gas-phase reaction BBr₃ + CH₃SH → BBr₂SCH₃ + HBr / ωB97X-D3(BJ) / length of the reacting B–Br bond in the first reactant: 1.89 angstrom / Mayer bond index for the B-Br bond that reacts in the first reactant: 1.38 / Hirshfeld partial charge on the B atom of the first reactant: 0.09 e / second reactant's reacting H–S bond length: 1.34 angstrom / Mayer bond order in reactant 2 of the H–S bond involved in the reaction: 0.98
vapor-phase ligand metathesis of BH₂Br with AlH₃ giving BH₃ and AlH₂Br / ωB97X-D3(BJ) / length of the reacting B–Br bond in the first reactant: 1.89 angstrom / Mayer bond index for the B-Br bond that reacts in the first reactant: 1.34 / Hirshfeld partial charge on the B atom of the first reactant: 0.15 e / second reactant's reacting Al–H bond length: 1.59 angstrom / Mayer bond order in reactant 2 of the Al–H bond involved in the reaction: 0.95 / Hirshfeld charge on Al in the second reactant: 0.49 e
the reactant complex of the gas-phase ligand exchange BHBr2 + BH3 → BH2Br + BH2Br, singlet / ωB97X-D3(BJ) / d(B–Br) for the bond formed by the reaction: 3.20 angstrom / boron-bromine bond order from Mayer analysis for the bond that the reaction forms: 0.03